1. cadmium germanium nitride [#29]: r2SCAN enthalpy of formation -0.10 eV/atom
2. Lu2Sc3O7 [#12]: PBE enthalpy of formation -3.39 eV/atom